First-principles data

* α-GaN, Mn atom occupying a Ga lattice site paired with an interstitial F atom, charge +1, spin 1, about Cs symmetry, nucleus: F with 1 Mn at 1.85 Å and 2 Ga at 2.03 Å, part of the defect, 1.85 Å from the atom with the most spin: r2SCAN on HSE06 geometries (remark: may be spin-contaminated; in a test radical the isotropic part was over 25% off the all-electron value) isotropic ¹⁹F hyperfine coupling a 18.9 MHz, axial ¹⁹F hyperfine coupling b (A∥ = a + 2b) -5.07 MHz
* PtAl₂ [Fm3̄m, cubic], vacancy-mediated migration of Nb, substitutional on the Al site, paired with V_Al: RPBE on r2SCAN geometries (remark: the same calculation in r2SCAN missed its lab check) activation energy of diffusion at a fixed vacancy concentration 1.04 eV